Relaxed structures from a DFT study of C on Si's site near the interface of SiO2 on Si3N4

They can include metastable forms and reference structures, such as a clean host or a free molecule. Learned potentials proposed many of the starting structures, and made any amorphous part.

A periodic cell (CH11N81O75Si96, charge -1, net moment 1 μB), relaxed in r2SCAN:
264
Lattice="11.3 0 0 0 11.3 0 0.0291 0.0511 25.4063" pbc="T T T"
O 6.287 10.134 0.126
N 1.846 6.662 0.23
Si 6.836 8.607 0.204
Si 3.203 9.775 0.315
O 8.906 5.964 0.379
N 10.662 7.908 0.379
O 10.392 10.578 0.387
Si 9.659 2.184 0.708
O 4.833 5.834 0.673
N 4.152 8.396 0.85
O 11.162 2.777 0.914
N 1.635 9.39 0.876
Si 6.011 4.775 1.024
Si 1.158 1.762 1.132
Si 3.293 3.667 1.137
N 3.794 11.16 1.102
N 8.344 3.089 1.253
Si 5.519 10.914 1.28
Si 9.983 6.64 1.369
N 4.957 3.456 1.54
N 6.259 1.055 1.562
O 2.514 2.38 1.779
Si 1.536 6.124 1.806
N 6.607 7.944 1.787
N 9.221 0.851 1.906
N 11.203 5.515 1.88
Si 10.535 11.057 1.972
Si 7.746 1.622 2.061
N 2.65 4.886 2.147
N 0.609 0.761 2.341
N 7.013 5.268 2.37
Si 5.036 8.436 2.384
Si 5.457 2.172 2.638
Si 1.304 9.202 2.576
Si 8.008 3.917 2.737
N 5.238 10.067 2.804
Si 7.368 6.896 2.917
N 9.126 7.078 2.868
N 10.947 9.681 2.889
Si 3.773 11.013 2.897
N 1.505 7.522 2.962
H 10.272 8.927 2.959
N 7.001 2.61 3.338
Si 10.977 4.623 3.364
H 3.59 6.948 3.468
N 2.397 10.168 3.514
N 4.317 1.254 3.608
N 0.86 3.428 3.695
N 9.473 3.874 3.661
Si 2.39 4.22 3.721
N 4.411 7.494 3.675
Si 0.678 1.703 3.88
H 9.671 1.823 4.111
N 10.443 1.331 4.526
Si 9.658 6.706 4.514
N 6.827 7.359 4.546
N 2.45 5.656 4.595
N 11.172 6 4.55
Si 1.366 6.902 4.63
N 1.964 1.15 4.9
N 3.447 3.521 4.882
Si 3.535 1.866 5.074
N 8.446 5.542 5.096
Si 5.249 7.199 5.147
Si 1.897 10.721 5.1
H 7.367 2.486 5.204
Si 9.044 4 5.406
N 0.335 10.42 5.669
Si 10.288 0.313 5.829
N 9.273 7.768 5.822
N 8.067 2.701 5.92
Si 3.303 4.975 5.869
Si 7.79 6.836 5.902
N 4.862 5.655 5.982
N 1.879 7.672 6.126
N 3.093 10.137 6.202
H 10.938 4.888 6.305
H 5.583 10.703 6.25
N 8.936 10.661 6.281
N 5.083 8.276 6.529
N 4.205 1.539 6.634
N 10.218 4.232 6.584
Si 3.366 8.516 6.757
Si 9.318 9.062 6.894
Si 4.339 11.122 6.893
N 2.266 5.14 7.281
N 10.75 0.824 7.363
Si 5.792 5.257 7.403
N 7 6.546 7.37
Si 0.382 10.625 7.386
Si 7.501 2.467 7.531
N 6.093 3.54 7.602
Si 1.825 6.769 7.675
N 7.719 9.138 7.751
Si 8.021 10.877 7.77
N 6.833 0.842 7.875
Si 6.336 8.132 7.851
N 10.789 9.257 7.929
Si 4.704 2.549 8.048
N 1.659 0.178 8.142
N 0.624 3.118 8.224
Si 10.289 3.745 8.194
N 3.165 7.661 8.265
Si 0.56 1.459 8.477
N 8.956 2.679 8.485
Si 1.982 4.042 8.579
N 4.288 10.795 8.598
N 3.308 3.097 8.847
N 4.9 5.538 8.817
N 0.59 6.935 8.887
Si 5.689 0.353 9.187
N 8.902 11.149 9.217
Si 0.28 8.591 9.288
Si 4.284 7.006 9.417
Si 2.667 10.931 9.404
N 10.232 4.841 9.518
N 5.604 8.139 9.455
Si 9.437 1.456 9.634
N 5.162 1.863 9.639
H 5.25 4.962 9.575
N 1.736 9.511 9.854
N 11.118 1.307 10.035
N 1.718 4.831 10.101
H 9.397 4.765 10.08
Si 0.247 5.726 10.15
N 6.457 10.637 10.286
Si 3.624 2.25 10.373
N 2.607 0.894 10.584
Si 8.036 11.177 10.688
Si 5.836 9.14 10.843
N 10.905 8.695 10.861
N 8.389 1.578 10.977
N 3.844 6.493 11.011
H 8.788 7.07 10.984
Si 2.913 5.002 11.311
Si 0.714 1.081 11.529
Si 1.159 9.272 11.457
N 3.669 3.464 11.669
Si 9.965 7.55 11.723
N 11.15 6.247 11.786
O 6.993 8.733 11.945
N 4.431 9.178 11.911
Si 3.726 7.639 12.299
N 0.918 10.724 12.275
N 8.626 10.768 12.265
N 2.006 8.024 12.396
Si 8.96 1.195 12.535
N 10.586 1.62 12.703
O 2.203 5.405 12.735
Si 1.126 6.612 12.9
O 5.559 4.704 12.969
Si 7.371 9.938 13.017
N 6.019 11.057 13.053
Si 4.439 3.523 13.255
N 9.589 8.155 13.289
Si 4.548 10.24 13.333
H 10.135 8.993 13.475
O 3.213 11.116 13.583
O 7.89 1.686 13.683
O 5.26 2.206 13.653
N 4.632 7.05 13.745
Si 1.631 10.775 13.806
Si 5.974 5.948 13.917
O 7.433 6.727 13.892
Si 6.397 1.139 13.987
Si 11.289 1.887 14.187
O 1.014 3.133 14.327
O 0.799 6.863 14.489
Si 8.397 7.926 14.5
O 3.486 3.757 14.601
O 0.86 0.589 14.659
O 1.429 9.436 14.685
N 7.536 9.421 14.665
N 4.817 9.544 14.93
Si 4.48 7.916 15.236
O 10.146 2.089 15.31
O 6.154 5.173 15.348
Si 1.481 8.016 15.432
O 6.337 0.515 15.505
Si 2.166 3.296 15.456
Si 6.261 10.174 15.668
O 3.005 7.62 15.802
O 9.124 7.717 15.935
O 2.406 1.874 16.271
O 5.59 7.422 16.346
O 1.521 4.359 16.561
Si 6.291 5.996 16.727
Si 10.228 1.935 16.895
O 10.484 5.764 16.917
O 0.807 8.211 16.89
Si 9.279 6.785 17.244
O 6.206 9.986 17.304
O 0.097 0.93 17.35
Si 1.704 0.876 17.39
O 8.782 1.442 17.363
O 7.785 6.126 17.354
Si 0.19 4.63 17.487
O 1.992 10.55 17.482
O 10.554 3.33 17.608
O 5.414 5.175 17.773
Si 1.236 9.229 18.093
O 4.657 2.8 18.384
O 7.242 3.299 18.518
Si 7.953 1.853 18.668
Si 5.764 3.933 18.725
O 9.634 7.528 18.661
Si 5.877 10.789 18.685
O 4.404 0.151 18.78
O 2.274 1.537 18.766
O 11.121 9.683 18.752
O 6.84 0.745 18.874
O 0.568 5.015 19
Si 3.838 1.629 19.153
O 2.127 8.391 19.199
Si 10.003 8.835 19.563
O 8.604 9.592 19.844
O 8.941 1.788 19.939
O 6.089 9.893 20.033
O 5.737 4.601 20.191
O 3.818 6.508 20.247
Si 2.514 7.462 20.493
Si 0.799 4.945 20.593
O 3.963 2.079 20.7
O 1.911 3.791 20.827
O 1.311 6.456 20.926
Si 7.438 9.884 20.946
Si 4.831 5.569 21.118
O 10.662 8.692 21.063
Si 9.115 1.029 21.35
O 10.369 11.318 21.38
O 10.782 4.504 21.471
Si 3.192 3.185 21.595
O 7.816 11.341 21.631
O 2.902 8.446 21.743
O 4.07 4.474 22.049
O 5.768 6.542 21.98
O 7.286 8.722 22.077
Si 10.915 9.967 22.069
O 1.191 10.332 22.274
O 9.474 2.25 22.355
Si 10.341 3.577 22.75
O 2.779 2.308 22.873
Si 6.785 7.393 22.888
Si 2.221 9.28 22.939
O 8.051 6.449 23.28
O 0.4 3.171 23.526
O 10.146 9.625 23.456
O 1.633 5.607 23.608
O 9.362 4.324 23.809
O 1.192 8.355 23.789
O 3.522 6.697 24.039
Si 1.829 2.691 24.09
O 3.252 9.862 24.065
C 2.301 6.225 24.378
N 6.035 7.761 24.39
Si 8.296 5.348 24.457
H 9.538 1.714 24.761
O 1.555 1.377 25.021
O 2.743 3.72 25.023
O 6.871 4.741 24.999
Si 9.896 9.31 25.024
Si 4.625 7.201 25.171
O 8.381 8.858 25.183
Si 1.007 8.158 25.373

A periodic cell (CH11N81O75Si96), relaxed in r2SCAN:
264
Lattice="11.3 0 0 0 11.3 0 0.0291 0.0511 25.4063" pbc="T T T"
O 6.393 10.218 0.181
O 8.99 5.922 0.342
N 1.91 6.485 0.309
Si 6.95 8.703 0.281
Si 3.22 9.8 0.286
N 10.789 7.834 0.402
O 10.476 10.595 0.358
Si 9.475 2.179 0.681
Si 1.055 2.106 0.812
O 5.096 6.052 0.814
N 1.698 9.283 0.846
N 4.226 8.473 0.857
Si 6.131 4.825 1.046
O 10.859 2.853 1.05
N 3.786 11.192 1.06
Si 3.363 3.852 1.183
N 8.182 3.076 1.288
Si 5.509 10.966 1.28
O 2.58 2.476 1.411
Si 10.011 6.617 1.382
N 6.194 1.123 1.582
N 5.004 3.576 1.575
N 9.146 0.806 1.861
N 11.207 5.499 1.937
N 6.66 8.045 1.86
Si 10.621 11.186 1.9
Si 1.506 6.111 1.958
Si 7.693 1.595 2.131
N 0.672 0.955 2.163
N 2.684 4.938 2.289
N 7.099 5.306 2.408
Si 5.07 8.514 2.423
Si 1.306 9.214 2.549
Si 5.428 2.247 2.652
Si 7.995 3.901 2.788
N 10.999 9.794 2.842
N 5.214 10.153 2.821
Si 7.403 6.941 2.946
N 9.163 7.103 2.877
H 10.275 9.09 2.94
Si 3.731 11.088 2.852
N 1.487 7.543 3.029
N 6.966 2.611 3.423
Si 10.974 4.581 3.389
H 3.577 7.05 3.479
N 2.39 10.196 3.482
N 4.238 1.345 3.577
N 0.895 3.429 3.701
N 9.475 3.839 3.695
N 4.423 7.551 3.699
Si 0.711 1.691 3.751
Si 2.39 4.246 3.83
H 9.713 1.797 4.025
N 10.477 1.283 4.431
Si 9.672 6.706 4.517
N 11.175 5.978 4.588
N 6.84 7.379 4.58
N 2.447 5.688 4.691
Si 1.345 6.914 4.698
N 1.941 1.146 4.89
N 3.43 3.537 4.988
Si 3.499 1.873 5.093
N 8.453 5.544 5.102
Si 1.892 10.722 5.075
H 7.376 2.487 5.2
Si 5.255 7.218 5.162
Si 9.04 3.999 5.425
N 0.332 10.394 5.658
Si 10.295 0.307 5.76
N 9.289 7.765 5.837
N 8.06 2.702 5.939
Si 3.312 5.001 5.944
Si 7.805 6.834 5.918
N 4.875 5.671 6.011
N 1.852 7.694 6.191
N 3.078 10.139 6.213
H 10.903 4.929 6.325
N 8.931 10.675 6.262
H 5.559 10.681 6.386
N 10.2 4.259 6.616
N 5.075 8.277 6.559
N 4.172 1.532 6.665
Si 3.358 8.523 6.784
Si 9.309 9.076 6.881
Si 4.288 11.127 6.945
N 10.748 0.846 7.298
N 2.274 5.168 7.352
Si 5.8 5.264 7.424
N 7.017 6.545 7.393
Si 0.368 10.632 7.363
Si 7.476 2.479 7.535
N 6.069 3.536 7.637
Si 1.823 6.792 7.727
N 7.711 9.152 7.739
Si 7.996 10.889 7.74
N 6.806 0.859 7.906
Si 6.341 8.129 7.854
N 10.77 9.282 7.946
N 1.641 0.196 8.14
Si 4.679 2.542 8.072
Si 10.265 3.781 8.22
N 0.599 3.148 8.264
N 3.166 7.685 8.312
Si 0.541 1.483 8.401
N 8.935 2.705 8.493
Si 1.966 4.06 8.618
N 4.228 10.832 8.677
N 4.904 5.539 8.839
N 3.277 3.088 8.875
N 0.585 6.949 8.937
Si 5.673 0.36 9.225
N 8.886 11.164 9.187
Si 0.244 8.604 9.3
Si 4.298 7.012 9.435
Si 2.608 10.956 9.427
N 5.623 8.139 9.465
Si 9.412 1.462 9.589
N 10.228 4.847 9.566
H 5.27 4.976 9.599
N 5.106 1.85 9.696
N 1.704 9.539 9.87
N 11.098 1.266 9.969
H 9.361 4.853 10.082
N 1.713 4.825 10.156
Si 0.248 5.732 10.195
N 6.474 10.641 10.296
Si 3.578 2.29 10.41
N 2.427 0.984 10.664
Si 8.061 11.173 10.678
Si 5.873 9.132 10.846
N 10.905 8.683 10.893
N 8.446 1.575 10.986
N 3.865 6.49 11.032
H 8.797 7.045 11.036
Si 2.928 5.015 11.348
Si 0.659 0.858 11.374
Si 1.179 9.208 11.468
N 3.678 3.471 11.709
N 11.166 6.244 11.834
Si 9.973 7.536 11.767
O 7.047 8.732 11.935
N 4.471 9.17 11.914
N 8.711 10.749 12.237
Si 3.768 7.632 12.321
N 0.956 10.673 12.281
N 2.038 8.005 12.404
Si 9.089 1.165 12.498
N 10.791 1.593 12.604
O 2.23 5.403 12.779
Si 1.15 6.604 12.935
O 5.617 4.731 12.951
Si 7.446 9.928 13.011
N 6.097 11.055 13.04
Si 4.533 3.528 13.257
N 9.612 8.153 13.325
Si 4.615 10.242 13.318
H 10.184 8.969 13.526
O 3.27 11.13 13.528
O 5.413 2.232 13.591
O 8.05 1.63 13.685
N 4.659 7.047 13.763
Si 1.708 10.744 13.806
Si 6.008 5.951 13.94
O 7.461 6.735 13.929
Si 6.515 1.139 13.962
Si 0.121 1.882 14.145
O 1.202 3.075 14.206
O 0.836 6.872 14.519
Si 8.421 7.933 14.538
O 0.923 0.56 14.636
O 3.61 3.73 14.624
O 1.529 9.419 14.686
N 7.574 9.435 14.666
N 4.848 9.542 14.904
O 10.266 2.176 15.217
Si 4.521 7.914 15.256
Si 2.26 3.279 15.434
O 6.169 5.153 15.359
O 6.395 0.53 15.479
Si 1.534 8.011 15.463
Si 6.281 10.19 15.644
O 3.052 7.615 15.844
O 9.148 7.753 15.971
O 2.437 1.863 16.266
O 5.636 7.4 16.351
O 1.55 4.355 16.474
Si 6.332 5.968 16.745
Si 10.251 1.986 16.816
O 10.534 5.782 16.873
O 0.823 8.235 16.89
O 8.748 1.57 17.172
Si 9.322 6.78 17.249
O 0.09 0.944 17.276
O 7.841 6.093 17.335
O 6.124 9.975 17.257
Si 1.699 0.891 17.397
Si 0.243 4.648 17.435
O 1.991 10.568 17.51
O 10.606 3.351 17.57
O 5.494 5.151 17.824
Si 1.236 9.239 18.111
O 4.665 2.82 18.486
Si 7.973 1.796 18.563
O 7.276 3.259 18.641
Si 5.816 10.788 18.634
O 6.831 0.71 18.711
O 9.68 7.502 18.671
O 11.115 9.697 18.749
O 4.368 0.187 18.82
O 2.243 1.584 18.765
Si 5.805 3.925 18.818
O 0.653 5.049 18.936
Si 3.797 1.659 19.216
O 2.105 8.364 19.201
Si 9.99 8.844 19.547
O 9.058 1.484 19.713
O 8.572 9.586 19.751
O 6.034 9.837 19.936
O 5.748 4.611 20.278
O 3.81 6.485 20.268
Si 0.734 4.956 20.547
Si 2.503 7.439 20.496
O 3.852 2.083 20.774
Si 7.381 9.833 20.838
O 1.813 3.802 20.879
O 1.29 6.441 20.964
O 10.602 8.742 21.061
Si 8.969 0.982 21.249
Si 4.805 5.563 21.183
O 10.631 4.553 21.311
O 7.672 11.306 21.5
O 10.248 0.063 21.612
Si 3.082 3.194 21.673
O 2.921 8.445 21.713
O 8.938 2.398 22.041
O 7.289 8.673 21.968
O 3.979 4.491 22.087
O 5.711 6.535 22.096
Si 10.859 9.962 22.13
O 1.147 10.27 22.318
Si 10.056 3.511 22.464
O 11.319 2.611 22.875
Si 6.825 7.405 22.879
Si 2.222 9.228 22.931
O 2.634 2.37 22.971
O 8.095 6.464 23.248
O 10.179 9.469 23.507
O 9.363 4.301 23.708
Si 1.283 2.403 23.847
O 1.305 8.163 23.753
O 3.253 9.843 24.038
O 3.622 6.732 24.204
Si 8.345 5.348 24.413
N 6.183 7.891 24.399
H 9.369 1.745 24.713
O 1.139 1.136 24.877
O 1.315 3.5 25.004
O 6.911 4.785 24.975
C 2.908 5.969 25.016
O 3.341 4.776 25.131
Si 10.018 9.279 25.098
Si 4.838 7.326 25.222
Si 1.122 8.037 25.334
O 8.518 8.846 25.378

A periodic cell (CH11N81O75Si96, charge -2), relaxed in r2SCAN:
264
Lattice="11.3 0 0 0 11.3 0 0.0291 0.0511 25.4063" pbc="T T T"
O 6.38 10.21 0.174
N 1.945 6.518 0.258
Si 6.908 8.674 0.271
Si 3.195 9.782 0.297
O 8.99 5.909 0.377
N 10.755 7.858 0.398
O 10.444 10.598 0.366
Si 9.508 2.184 0.732
N 4.231 8.483 0.841
N 1.665 9.286 0.839
Si 1.076 2.131 0.859
O 5.075 6.101 0.907
Si 3.372 3.893 1.064
Si 6.074 4.855 1.07
N 3.772 11.185 1.065
O 10.866 2.865 1.164
N 8.183 3.059 1.278
Si 5.494 10.946 1.276
O 2.599 2.497 1.438
Si 10.041 6.622 1.38
N 6.186 1.102 1.589
N 5.004 3.575 1.593
Si 1.582 6.134 1.835
N 9.158 0.807 1.906
N 11.241 5.527 1.939
N 6.675 8.06 1.879
Si 10.632 11.172 1.901
Si 7.685 1.584 2.124
N 0.677 0.945 2.192
N 2.71 4.936 2.257
N 7.097 5.304 2.422
Si 5.057 8.496 2.39
Si 1.305 9.199 2.532
Si 5.418 2.254 2.637
Si 7.994 3.896 2.767
N 5.201 10.134 2.824
Si 3.727 11.077 2.844
Si 7.412 6.941 2.935
N 9.171 7.094 2.894
H 10.278 9.079 2.916
N 10.997 9.795 2.863
N 1.494 7.552 3.031
N 6.972 2.602 3.42
Si 10.998 4.592 3.352
H 3.618 6.984 3.457
N 2.382 10.198 3.486
N 4.243 1.328 3.586
N 0.909 3.436 3.71
N 9.483 3.855 3.671
N 4.424 7.542 3.696
Si 0.714 1.708 3.758
Si 2.416 4.252 3.77
H 9.698 1.647 3.921
N 10.479 1.325 4.468
Si 9.685 6.689 4.518
N 11.186 5.968 4.605
N 6.852 7.362 4.594
N 2.456 5.681 4.676
Si 1.354 6.912 4.65
N 1.934 1.151 4.915
N 3.441 3.534 4.97
Si 3.499 1.874 5.074
N 8.478 5.525 5.145
Si 5.262 7.212 5.144
Si 1.89 10.723 5.058
H 7.378 2.485 5.172
Si 9.064 3.969 5.388
N 0.334 10.393 5.67
Si 10.303 0.31 5.759
N 9.293 7.757 5.85
N 8.056 2.694 5.926
Si 3.311 4.989 5.914
Si 7.813 6.817 5.922
N 4.872 5.671 6.019
N 1.865 7.682 6.183
N 3.069 10.139 6.222
H 10.96 4.841 6.262
N 8.937 10.676 6.266
H 5.556 10.68 6.399
N 10.247 4.187 6.575
N 5.077 8.274 6.557
N 4.169 1.534 6.672
Si 3.356 8.516 6.764
Si 9.31 9.071 6.873
Si 4.278 11.129 6.94
N 10.748 0.841 7.311
N 2.281 5.16 7.348
Si 5.798 5.267 7.418
N 7.018 6.543 7.405
Si 0.374 10.629 7.362
Si 7.478 2.481 7.514
N 6.071 3.536 7.644
Si 1.832 6.787 7.704
N 7.71 9.155 7.746
Si 7.998 10.887 7.733
Si 6.338 8.129 7.838
N 6.811 0.859 7.91
N 10.771 9.286 7.956
Si 4.68 2.541 8.063
N 1.643 0.192 8.153
Si 10.276 3.771 8.189
N 0.609 3.139 8.284
N 3.167 7.684 8.31
Si 0.544 1.478 8.403
N 8.935 2.709 8.487
Si 1.974 4.059 8.61
N 4.23 10.835 8.683
N 4.908 5.536 8.844
N 3.283 3.089 8.883
N 0.599 6.951 8.937
Si 5.676 0.363 9.218
N 8.885 11.165 9.189
Si 0.253 8.601 9.293
Si 4.297 7.012 9.423
Si 2.616 10.953 9.427
N 10.238 4.844 9.54
N 5.623 8.14 9.464
Si 9.413 1.466 9.578
H 5.286 4.981 9.603
N 5.11 1.85 9.702
N 1.712 9.537 9.878
N 11.097 1.262 9.975
H 9.343 4.915 10.001
N 1.714 4.822 10.156
Si 0.252 5.731 10.177
N 6.473 10.647 10.304
Si 3.583 2.288 10.407
N 2.431 0.982 10.675
Si 8.06 11.179 10.674
Si 5.873 9.133 10.836
N 10.91 8.683 10.892
N 8.45 1.579 10.985
N 3.866 6.489 11.03
H 8.799 7.049 11.037
Si 2.928 5.014 11.341
Si 0.664 0.857 11.37
Si 1.181 9.207 11.466
N 3.673 3.468 11.715
N 11.166 6.241 11.828
Si 9.98 7.537 11.763
O 7.043 8.736 11.938
N 4.473 9.169 11.916
N 8.706 10.753 12.24
Si 3.768 7.631 12.313
N 0.953 10.671 12.285
N 2.039 8.004 12.407
Si 9.088 1.168 12.495
N 10.791 1.591 12.609
O 2.232 5.402 12.777
Si 1.15 6.602 12.929
O 5.612 4.727 12.951
Si 7.441 9.932 13.012
N 6.091 11.057 13.044
Si 4.521 3.528 13.261
N 9.615 8.153 13.325
Si 4.615 10.237 13.317
H 10.185 8.971 13.522
O 3.271 11.126 13.533
O 5.405 2.234 13.607
O 8.042 1.634 13.681
N 4.662 7.044 13.759
Si 1.708 10.741 13.806
Si 6.012 5.953 13.931
O 7.464 6.74 13.909
Si 6.51 1.139 13.966
Si 0.118 1.877 14.15
O 1.187 3.08 14.227
O 0.833 6.871 14.514
Si 8.421 7.933 14.537
O 0.932 0.561 14.637
O 3.598 3.73 14.631
O 1.527 9.417 14.685
N 7.571 9.435 14.67
N 4.848 9.538 14.904
O 10.252 2.15 15.215
O 6.196 5.153 15.343
Si 4.52 7.908 15.252
O 6.393 0.527 15.482
Si 2.248 3.283 15.453
Si 1.529 8.008 15.464
Si 6.274 10.188 15.658
O 3.05 7.609 15.834
O 9.136 7.736 15.971
O 2.428 1.866 16.28
O 5.635 7.391 16.343
O 1.542 4.36 16.492
Si 6.328 5.955 16.742
Si 10.239 1.977 16.819
O 10.53 5.787 16.9
O 0.821 8.236 16.887
O 8.738 1.56 17.171
O 0.085 0.944 17.279
O 7.829 6.093 17.349
Si 9.313 6.782 17.27
O 6.098 9.977 17.268
Si 1.694 0.889 17.415
O 10.585 3.353 17.55
Si 0.235 4.646 17.467
O 1.982 10.566 17.508
O 5.46 5.116 17.772
Si 1.235 9.232 18.124
O 4.64 2.814 18.525
Si 7.957 1.8 18.563
O 7.251 3.259 18.605
O 6.818 0.711 18.696
O 9.665 7.516 18.68
O 11.107 9.691 18.744
Si 5.805 10.787 18.661
O 2.229 1.578 18.781
Si 5.782 3.929 18.817
O 4.357 0.188 18.853
O 0.638 5.009 18.967
O 2.119 8.363 19.188
Si 3.776 1.657 19.27
Si 9.987 8.854 19.576
O 9.04 1.508 19.711
O 8.563 9.586 19.77
O 6.04 9.842 19.955
O 5.768 4.665 20.235
O 3.792 6.489 20.301
Si 2.495 7.457 20.527
Si 0.737 4.972 20.595
O 3.813 2.07 20.819
O 1.843 3.845 20.911
O 1.249 6.484 20.929
Si 7.383 9.839 20.88
O 10.61 8.76 21.073
Si 4.827 5.585 21.2
Si 8.975 1.002 21.256
O 10.627 4.564 21.332
O 7.669 11.333 21.495
O 10.251 0.073 21.573
Si 3.09 3.221 21.738
O 2.89 8.498 21.701
O 8.952 2.414 22.042
O 5.786 6.562 22.025
O 7.291 8.705 22.02
O 4.077 4.453 22.074
Si 10.866 9.988 22.152
O 1.148 10.311 22.31
Si 10.057 3.535 22.506
O 11.323 2.644 22.908
Si 6.814 7.417 22.933
O 2.622 2.402 23.021
Si 2.197 9.241 22.959
O 8.1 6.481 23.278
O 10.133 9.532 23.504
O 9.326 4.305 23.728
O 1.219 8.233 23.743
Si 1.276 2.455 23.909
O 3.707 6.707 24.044
O 3.234 9.866 24.044
C 2.669 5.722 24.436
N 6.14 7.844 24.433
Si 8.323 5.364 24.453
H 9.461 1.745 24.761
O 1.124 1.163 24.911
O 3.482 4.675 25.04
O 6.888 4.812 25.008
O 1.266 3.515 25.089
Si 9.991 9.276 25.1
Si 4.704 7.245 25.19
Si 1.126 7.961 25.331
O 8.476 8.855 25.337
